Q: What does PBEsol give for MnCo3B2 in Fmm2 (remark: doubtful: the cell and its end members may not have kept one structure)?
A: The ΔE_mix vs. I4/mcm Mn2B and I4/mcm Co2B is 12.21 meV/atom.